Crystal  Space group  System  Functional  Remark  Result
Ni₃CoSi₈  Cmmm  Ru_Ni (site 1 of 2), 1 in 6  GGA-PBE  doubtful: it includes the strain energy of another functional's geometry  energy of substitution 0.20 eV
Zn2NCl  P3m1  sheet, 4 layers  PBEsol+D3  doubtful  work function 3.14 eV
AlYO₃  R-3c  -  HSE  -  calculated E_gap 6.77 eV
CdZn₂SSe₂  P1  -  r²SCAN  -  electron band mass 0.14 m_e
AlIn₄Sb₅  Cm  Ge_In (site 1 of 4), 1 in 12  r²SCAN  -  cell parameter a 15.14 Å; cell parameter along the b axis 4.587 Å; unit cell dimension c 11.20 Å; avg. dopant–NN distance (4 neighbors) 2.731 Å; relative change in volume per atom -0.053 %
LaYCo2O6  R32  -  GGA-PBE  -  Γ-point frequency of the computational cell's topmost phonon branch 605.7 1/cm
epsilon-InSe  -  two-dimensional crystal, 2 layers  PBE+D3(BJ)  -  IP 5.63 eV
Ni₃S₂  R32  (0001) surface plane, 4.8 Å film  SevenNet-l3i5 (machine-learned potential)  -  surface energy 0.97 J m-2
ScInCu₂O₄  P-3m1  neutral V_In, 32-atom cell  PBE+U  -  total magnetization of the cell 3 μB; maximum local spin moment 0.240 μB
Ti₂BC  P2₁/m  -  GGA-PBE  -  density of states N(E) averaged over approximately EF ± 0.2 eV 0.414 states/eV per atom
Mo₄Se₃STe₄  -  two-dimensional crystal  GGA-PBEsol  doubtful  electron affinity χ 4.30 eV
SnGeS₄  I-4  Bi_Ge, 1 in 5  RPBE  -  calculated max. energy gap near EF 1.401 eV; calculated ε(lowest unoccupied) − ε(highest occupied) 0.226 eV